tetragonal CaAuBi₂ [#139] by GGA-PBEsol => stiffness matrix element C33 67.88 GPa, stiffness matrix element C44 11.37 GPa, Poisson's ratio (Voigt–Reuss–Hill average) 0.389, polycrystalline P-wave velocity 2.654 km s⁻¹, transverse acoustic velocity vT in polycrystalline form 1.133 km s⁻¹, Debye temperature (elastic) 128.9 K